First-principles data

Rb4(TeO3)Te [P3m1] | r2SCAN | calculated Kane energy of the transition across the least direct gap: 0.50 eV
MoIn$_{10}$S$_{2}$ [No. 156] | r²SCAN+rVV10 | volume: 24.0 Å³ per atom
L21 Ru$_{2}$NbAl | PBEsol, quasi-harmonic to first order | mean linear thermal expansion from 300 to 1000 K by PBEsol: 6.6 10⁻⁶/K | mean linear thermal expansion at 300 K by PBEsol: 6.2 10⁻⁶/K | mean Grüneisen parameter at 300 K by PBEsol: 1.75
YRh$_{3}$B$_{2}$ [No. 191] | r2SCAN | net moment: 0.00 μB per atom
Hg$_{2}$AlSBr$_{2}$ [No. 2] | r²SCAN+rVV10 | energy of formation: -0.80 eV per atom
Y2C2H3 [C2/m] | r2SCAN | energy of formation: -0.51 eV per atom
LiBO$_{2}$ (lithium metaborate) [No. 14] | r²SCAN, of the electrons alone, at long wavelengths | birefringence: 0.114 | refractive index: 1.597
LaPd$_{2}$In [No. 194] | r2SCAN | calculated band gap: 0.00 eV